First-principles data

With r²SCAN, we obtain for a Ga atom (bonded to 4 O; 2.45 Å from the defect) at interstitial H (charge +1; as a hydroxyl; nearest metals Ga at 2.4 Å, Ga at 2.5 Å, In at 2.5 Å, In at 2.6 Å and Zn at 3.3 Å) in InGaZnO4 in the amorphous state (remark: such values missed their lab check; a learned potential made the glass; the sign means little, as η is near 1) a quadrupole coupling C_Q of ⁷¹Ga of 15.5 MHz and a field-gradient asymmetry η of 0.92.
With r²SCAN+rVV10, we obtain for a PbTiO3(001) thin-film capacitor (polar tetragonal P4mm phase) with Ru-terminated RuAl(001) electrodes at zero bias (short circuit) (17 cation planes thick, ending in PbO, CsCl-type RuAl strained to fit the film, abrupt single-domain model) (remark: not checked against measurements; the electrode is strained by up to 8.0%) an out-of-plane zero-field polarization of the structure in the film's middle of 95.3 μC/cm², an electric displacement field in the film's middle of 95.6 μC/cm² and an out-of-plane strain in the film's middle (relative to the bulk at the same in-plane lattice) of 0.6 %.